At the N12 level, the (100) face of In2Al3N5 (C2, #5) (t_film = 7.3 Å) shows an ionization potential of 3.80 eV.
At the r²SCAN level, the (001) face of MgNiO3 (Pnma, #62) (t_film = 7.3 Å) shows an ionization potential of 6.25 eV.